Simulation summary

gas-phase reaction AsMe2(NH2) → AsMe2 + NH2 by r²SCAN-D4//PBE0-D3(BJ) (remark: not checked against measurements) → bond dissociation energy at 298 K (as an enthalpy) 270.2 kJ mol⁻¹